DFT (PBEsol) gives AuPd2In in P-3m1 (on the lattice of AuAg2In) a mean NN distance of 2.860 Å and a ⟨d_NN⟩ (Pd site, 12-fold coordination) of 2.956 Å.
rev-vdW-DF2 gives rhombohedral ordered AlSe0.5S0.5 in R3m, rhombohedral (on the lattice of Ga2SeS) a mean NN distance of 2.402 Å and a ⟨d_NN⟩ (Al site, 4-fold coordination) of 2.445 Å.